Simulation summary

At the r2SCAN+rVV10 level, BiCu3O2(SeO3)2I [Pmmn] shows an electron m* (∥ a) of 1.1 m_0, a conduction-band effective mass along b of 1.4 m_0 and a m_e*[001] of 4.3 m_0.
According to r²SCAN, Ba2AgPtO6 (barium silver platinum oxide) [I4/m, tetragonal] has a D(E_F) with spin-orbit interaction of 0.48 per eV per atom.